crystal  space group  theory  result
TaHfWMo  F-43m, no. 216  PET-OMAD-S (machine-learned potential)  Hill shear modulus 40.96 GPa; Hill Young's modulus EH 114.5 GPa; elastic stiffness coefficient c11 247.8 GPa; elastic stiffness coefficient c12 155.9 GPa; elastic stiffness coefficient c44 37.92 GPa; Poisson's ratio (Voigt–Reuss–Hill average) 0.398
Sn4Ge2SeTe5  P3m1, no. 156  DFT-PBEsol  Hill shear modulus 27.53 GPa; Hill Young's modulus EH 68.05 GPa; elastic stiffness coefficient c11 89.19 GPa; elastic stiffness coefficient c12 20.02 GPa; elastic stiffness coefficient c13 29.46 GPa
Cd3HgSeS2Te  Cm, no. 8  PET-MAD-S 1.6 (machine-learned potential)  Hill shear modulus 14.15 GPa; Hill Young's modulus EH 38.65 GPa; highest Γ-point phonon frequency of the simulation cell 260.7 1/cm; mixing energy relative to Cd3HgSe3Te and Cd3HgS3Te in the Cm structure -0.813 meV per atom; Poisson's ratio (Voigt–Reuss–Hill average) 0.365; isotropic aggregate VP 3.372 km/s
Fr2KInH2F4  I4/mmm  DFT-PBEsol  Hill shear modulus 14.77 GPa; Hill Young's modulus EH 37.99 GPa; elastic stiffness coefficient c11 57.47 GPa; elastic stiffness coefficient c12 27.04 GPa; elastic stiffness coefficient c13 14.99 GPa